Simulation summary

r²SCAN+rVV10 run on Y6AlBi2 in #189 (remark: metallic, and in good metals electrons carry most of the heat) finished: Pugh's ductility index (B/G) = 1.77, longitudinal elastic wave velocity (vl) = 4.11 km/s, transverse wave speed cT = 2.34 km/s, average acoustic velocity = 2.60 km/s, θ_Debye = 251 K, minimum lattice thermal conductivity = 0.52 W/m-K
DFT-r2SCAN run on Heusler ScNi2Al finished: plasma frequency = 5.41 eV, root-mean-square Fermi velocity = 5.30 ×10⁵ m/s, ρ0 × λ = 9.01 ×10⁻¹⁶ Ω m²
DFT-r2SCAN run on NiZn13 in C2/m finished: bulk modulus B0 = 102 GPa
r²SCAN+U run on Cu2NiSiO5 in #12 finished: oxygen 2p occupation number per atom = 5.2, occupied O 2p band center relative to the valence band maximum = -4.34 eV
DFT-r2SCAN run on Rh3Pd2Pt3 in #12 finished: density of electronic states at εF = 1.51 per eV per atom
DFT-r2SCAN run on BaLaPd2Sn4 in #38 finished: bulk modulus B0 = 68 GPa
DFT-r2SCAN run on PrCo4B in #191 finished: density of electronic states at εF = 0.52 per eV per atom
DFT-r2SCAN run on CaSc2Pt3 in #123 finished: E_f = -1.22 eV per atom
r²SCAN+U run on Ba2CeReO6 in C2/m finished: calculated VBM–CBM gap = 0.33 eV
DFT-r2SCAN run on Hg2CdO2(SeO4) in #2 finished: me* = 0.41 m₀
r²SCAN+rVV10 run on CaSnBi in #63 finished: mean atomic volume = 28.7 Å³ per atom
DFT-r2SCAN run on Ba2AgSn3 in Fmmm finished: minimum silver–tin bond distance d_min = 2.72 Å, minimum barium–tin bond distance d_min = 3.75 Å